compound, theory, remark, result
monoclinic MgWO4 (010)/trigonal Mg4Ta2O9 (0001) junction, r²SCAN+rVV10 with HSE06 band edges, -, VBO (MgWO4 − Mg4Ta2O9) -0.49 eV; CBO (MgWO4 − Mg4Ta2O9) -1.56 eV
rhombohedral KHoS2 (10-14)/zinc-blende ZnTe (110) junction, r²SCAN+rVV10 with HSE06 band edges, 4f levels left out, VBO (KHoS2 − ZnTe) -1.20 eV; CBO (KHoS2 − ZnTe) -0.05 eV